* InZnAgSe3 (space group No. 8): r2SCAN+rVV10 vibrational free energy (50 K) 23 meV/atom, vibrational free energy (100 K) 16 meV/atom, vibrational free energy (200 K) -11 meV/atom, vibrational free energy (298 K) -49 meV/atom, vibrational free energy (600 K) -209 meV/atom, vibrational free energy (1000 K) -482 meV/atom
* antiperovskite Ni3MgC: r2SCAN vibrational free energy (50 K) 49 meV/atom, vibrational free energy (100 K) 46 meV/atom, vibrational free energy (200 K) 30 meV/atom, vibrational free energy (298 K) 6 meV/atom, vibrational free energy (600 K) -107 meV/atom, vibrational free energy (1000 K) -315 meV/atom
* Cu2SiSe2S (space group Cmc21): r2SCAN vibrational free energy (50 K) 36 meV/atom, vibrational free energy (100 K) 32 meV/atom, vibrational free energy (200 K) 14 meV/atom, vibrational free energy (298 K) -15 meV/atom, vibrational free energy (600 K) -145 meV/atom, vibrational free energy (1000 K) -375 meV/atom
* TaO5As (space group No. 85): r2SCAN vibrational free energy (50 K) 77 meV/atom, vibrational free energy (100 K) 76 meV/atom, vibrational free energy (200 K) 67 meV/atom, vibrational free energy (298 K) 52 meV/atom, vibrational free energy (600 K) -29 meV/atom, vibrational free energy (1000 K) -191 meV/atom
* BaNaP3O9 (space group No. 19): r2SCAN vibrational free energy (50 K) 91 meV/atom, vibrational free energy (100 K) 89 meV/atom, vibrational free energy (200 K) 79 meV/atom, vibrational free energy (298 K) 63 meV/atom, vibrational free energy (600 K) -18 meV/atom, vibrational free energy (1000 K) -175 meV/atom
* delafossite PdCoO2: r2SCAN+U vibrational free energy (50 K) 79 meV/atom, vibrational free energy (100 K) 78 meV/atom, vibrational free energy (200 K) 72 meV/atom, vibrational free energy (298 K) 59 meV/atom, vibrational free energy (600 K) -14 meV/atom, vibrational free energy (1000 K) -165 meV/atom
* CrYO4 (space group No. 88): r2SCAN+U vibrational free energy (50 K) 71 meV/atom, vibrational free energy (100 K) 70 meV/atom, vibrational free energy (200 K) 62 meV/atom, vibrational free energy (298 K) 46 meV/atom, vibrational free energy (600 K) -36 meV/atom, vibrational free energy (1000 K) -200 meV/atom
* Cd2HgTe3 (space group No. 9): r2SCAN+rVV10 vibrational free energy (50 K) 15 meV/atom, vibrational free energy (100 K) 5 meV/atom, vibrational free energy (200 K) -29 meV/atom, vibrational free energy (298 K) -76 meV/atom, vibrational free energy (600 K) -262 meV/atom, vibrational free energy (1000 K) -569 meV/atom
* VCrS4 (space group No. 187): r2SCAN+rVV10 vibrational free energy (50 K) 52 meV/atom, vibrational free energy (100 K) 50 meV/atom, vibrational free energy (200 K) 41 meV/atom, vibrational free energy (298 K) 23 meV/atom, vibrational free energy (600 K) -73 meV/atom, vibrational free energy (1000 K) -257 meV/atom
* CaFeTiP3O12 (space group No. 161): r2SCAN+U vibrational free energy (50 K) 90 meV/atom, vibrational free energy (100 K) 89 meV/atom, vibrational free energy (200 K) 81 meV/atom, vibrational free energy (298 K) 67 meV/atom, vibrational free energy (600 K) -7 meV/atom, vibrational free energy (1000 K) -156 meV/atom
* α-BiSeO3Cl: r2SCAN vibrational free energy (50 K) 52 meV/atom, vibrational free energy (100 K) 48 meV/atom, vibrational free energy (200 K) 32 meV/atom, vibrational free energy (298 K) 6 meV/atom, vibrational free energy (600 K) -110 meV/atom, vibrational free energy (1000 K) -320 meV/atom
* C6H14N4 (space group C2/c): r2SCAN+rVV10 vibrational free energy (50 K) 237 meV/atom, vibrational free energy (100 K) 236 meV/atom, vibrational free energy (200 K) 230 meV/atom, vibrational free energy (298 K) 222 meV/atom, vibrational free energy (600 K) 177 meV/atom, vibrational free energy (1000 K) 86 meV/atom
* L12 Ni3Mn: r2SCAN vibrational free energy (50 K) 39 meV/atom, vibrational free energy (100 K) 38 meV/atom, vibrational free energy (200 K) 25 meV/atom, vibrational free energy (298 K) 3 meV/atom, vibrational free energy (600 K) -109 meV/atom, vibrational free energy (1000 K) -315 meV/atom
* ordered HgSe0.25S0.75 (space group No. 31): r2SCAN+rVV10 vibrational free energy (50 K) 21 meV/atom, vibrational free energy (100 K) 11 meV/atom, vibrational free energy (200 K) -21 meV/atom, vibrational free energy (298 K) -65 meV/atom, vibrational free energy (600 K) -242 meV/atom, vibrational free energy (1000 K) -537 meV/atom
* BeLiN (space group No. 14): r2SCAN vibrational free energy (50 K) 102 meV/atom, vibrational free energy (100 K) 102 meV/atom, vibrational free energy (200 K) 99 meV/atom, vibrational free energy (298 K) 91 meV/atom, vibrational free energy (600 K) 39 meV/atom, vibrational free energy (1000 K) -81 meV/atom
* BiLuBa2O6 (space group No. 148): r2SCAN vibrational free energy (50 K) 48 meV/atom, vibrational free energy (100 K) 45 meV/atom, vibrational free energy (200 K) 30 meV/atom, vibrational free energy (298 K) 6 meV/atom, vibrational free energy (600 K) -108 meV/atom, vibrational free energy (1000 K) -316 meV/atom